Calculations on Sc replacing W in ordered W<sub>0.5</sub>Mo<sub>0.5</sub>Se<sub>2</sub> (No. 164) (1 out of 6) with PBE+D3(BJ) yield a unit-cell edge length a of 3.314 angstrom, a unit cell dimension c of 25.29 angstrom, a doped-site bond distance d<sub>avg</sub>, averaged over the 6 nearest neighbours of 2.616 angstrom and a volumetric strain based on volume per atom of 1.382 %.
Calculations on the (100) surface of PtCoGeSi (No. 4) (4.8 Å thin film) with MS2 yield a WF of 4.81 eV.
Calculations on tetragonal double perovskite GaSr<sub>2</sub>SbO<sub>6</sub> with r2SCAN yield a unit-cell edge length a of 5.535 angstrom and a unit cell dimension c of 7.961 angstrom. In experiments on GaSr2SbO6 (I4/m), a = 7.88 Å (tetragonal).
Calculations on neutral Cu in an interstitial position in orthorhombic palladium diselenide (24-atom host supercell, Se-rich regime) with rVV10 yield a defect formation enthalpy ΔH<sub>f</sub> of 1.05 eV.
Calculations on the (110) surface of CoMn (No. 221) (4.0 Å thin film) with optB86b-vdW (remark: doubtful: it includes the strain energy of another functional's geometry) yield a γ<sub>surf</sub> of 2.82 J/m2.
Calculations on Nb substituting for Ti in HfZrTiN3 (P3m1) (1 in 4) with r2SCAN yield a unit-cell edge length a of 3.169 angstrom, a unit cell dimension c of 7.700 angstrom, a doped-site bond distance d<sub>avg</sub>, averaged over the 6 nearest neighbours of 2.235 angstrom and a volumetric strain based on volume per atom of 0.796 %.
With PET-OMat-S+D3(BJ) (machine-learned potential), we obtain for neutral Li in an interstitial position in defect chalcopyrite cadmium indium telluride (No. 82) (35-atom supercell, referenced to the pure elements) a defect formation enthalpy ΔH<sub>f</sub> of -1.35 eV.
With PBEsol, we obtain for NbTiO<sub>4</sub> (No. 119) a magnetic moment per atom of 0.09 μB per atom.